Calculated properties

[r²SCAN] Ba3Au2Al3 in Cmcm: hyperbolic spectral bandwidth Δ(ħω) = 0.00 eV, absorptive part ε2 of the interband dielectric function averaged from 800 to 2500 nm = 30
[r²SCAN] YCu4Al in Cmmm: hyperbolic spectral bandwidth Δ(ħω) = 0.00 eV, absorptive part ε2 of the interband dielectric function averaged from 800 to 2500 nm = 35
[r²SCAN+rVV10] La8Bi3Te4Se in R-3m: hyperbolic spectral bandwidth Δ(ħω) = 0.00 eV, absorptive part ε2 of the interband dielectric function averaged from 800 to 2500 nm = 3.9
[r²SCAN] InTiS2 in R-3m: hyperbolic spectral bandwidth Δ(ħω) = 0.34 eV, absorptive part ε2 of the interband dielectric function averaged from 800 to 2500 nm = 21
[r²SCAN] PtZnSn in Pnma: hyperbolic spectral bandwidth Δ(ħω) = 0.00 eV, absorptive part ε2 of the interband dielectric function averaged from 800 to 2500 nm = 46
[r²SCAN] Ca4CuIn3 in P4/mmm: hyperbolic spectral bandwidth Δ(ħω) = 0.00 eV, absorptive part ε2 of the interband dielectric function averaged from 800 to 2500 nm = 19
[r²SCAN] LaAuInGa2 in Imm2: hyperbolic spectral bandwidth Δ(ħω) = 0.00 eV, absorptive part ε2 of the interband dielectric function averaged from 800 to 2500 nm = 40
[r²SCAN] La3Ag2Sn in Cmmm: hyperbolic spectral bandwidth Δ(ħω) = 0.00 eV, absorptive part ε2 of the interband dielectric function averaged from 800 to 2500 nm = 30
[r²SCAN] ScZrRhZn in P4mm: hyperbolic spectral bandwidth Δ(ħω) = 0.00 eV, absorptive part ε2 of the interband dielectric function averaged from 800 to 2500 nm = 30
[r²SCAN] YPdAg2 in I4/mmm: hyperbolic spectral bandwidth Δ(ħω) = 0.00 eV, absorptive part ε2 of the interband dielectric function averaged from 800 to 2500 nm = 17
[r²SCAN] Sc5PtAg4 in P4/mmm: hyperbolic spectral bandwidth Δ(ħω) = 0.00 eV, absorptive part ε2 of the interband dielectric function averaged from 800 to 2500 nm = 15
[r²SCAN] Ti4C2SbSe in P-6m2: hyperbolic spectral bandwidth Δ(ħω) = 0.00 eV, absorptive part ε2 of the interband dielectric function averaged from 800 to 2500 nm = 35
[r²SCAN] SrNi5Si2 in Immm: hyperbolic spectral bandwidth Δ(ħω) = 0.00 eV, absorptive part ε2 of the interband dielectric function averaged from 800 to 2500 nm = 41
[r²SCAN+rVV10] Ni5SnS2 in I4/mmm: hyperbolic spectral bandwidth Δ(ħω) = 0.00 eV, absorptive part ε2 of the interband dielectric function averaged from 800 to 2500 nm = 34
[r²SCAN] Zr3CTe in Cmcm: hyperbolic spectral bandwidth Δ(ħω) = 0.00 eV, absorptive part ε2 of the interband dielectric function averaged from 800 to 2500 nm = 42
[r²SCAN] CaLa2Cu4Si4 in Immm: hyperbolic spectral bandwidth Δ(ħω) = 0.00 eV, absorptive part ε2 of the interband dielectric function averaged from 800 to 2500 nm = 30
[r²SCAN] CuAl2 in Pnma: hyperbolic spectral bandwidth Δ(ħω) = 0.00 eV, absorptive part ε2 of the interband dielectric function averaged from 800 to 2500 nm = 51
[r²SCAN] Mg3Au2Al in Ibam: hyperbolic spectral bandwidth Δ(ħω) = 0.00 eV, absorptive part ε2 of the interband dielectric function averaged from 800 to 2500 nm = 69
[r²SCAN] Ir3Te4Se2 in C2/m: hyperbolic spectral bandwidth Δ(ħω) = 0.12 eV, absorptive part ε2 of the interband dielectric function averaged from 800 to 2500 nm = 13
[r²SCAN] Ti2Ni9Cu in P4/mmm: hyperbolic spectral bandwidth Δ(ħω) = 0.00 eV, absorptive part ε2 of the interband dielectric function averaged from 800 to 2500 nm = 47
[r²SCAN] ScPd2ZnGa2 in P-3m1: hyperbolic spectral bandwidth Δ(ħω) = 0.00 eV, absorptive part ε2 of the interband dielectric function averaged from 800 to 2500 nm = 33
[r²SCAN+rVV10] In2Sn2Bi3 in Cmmm: hyperbolic spectral bandwidth Δ(ħω) = 0.00 eV, absorptive part ε2 of the interband dielectric function averaged from 800 to 2500 nm = 67
[r²SCAN] Sr3Au2Zn9 in Immm: hyperbolic spectral bandwidth Δ(ħω) = 0.00 eV, absorptive part ε2 of the interband dielectric function averaged from 800 to 2500 nm = 49
[r²SCAN] Mg3Ga2Al3 in P6_3/mmc: hyperbolic spectral bandwidth Δ(ħω) = 0.00 eV, absorptive part ε2 of the interband dielectric function averaged from 800 to 2500 nm = 97